DFT results

amorphous SiO2 with 4.1 OH/nm², band of the N-C stretch of CH2 bonded to C and N (mixed with the N-C stretch of CH3 bonded to N; skeletal bend at Hf bonded to two N and two O; 2 modes per cell) at the reacting site after the step O-H* + O-Hf(NEtMe)3* → (O)2Hf(NEtMe)2* + HNEtMe (earlier: Hf(NEtMe)4 binds at O-H and loses NEtMe as HNEtMe), 1.5 nm² cell
functional: r2SCAN+rVV10
remark: one small patch, and a learned potential made the glass; the product may have lower forms
avg. bond length (stretching bonds): 1.457 Å
k∥ (Cartesian, interatomic, along the bond): 18.7 eV/Å²
band composition (share of the assigned motion): 23 %